DFT results

PtCuAs (space group #12) was studied in r²SCAN, where its B$_0$ equals 132 GPa. Within r2SCANh, LaAgTi$_2$O$_6$ (space group #146) is found to have a formation energy from the elements of -3.0 eV/atom.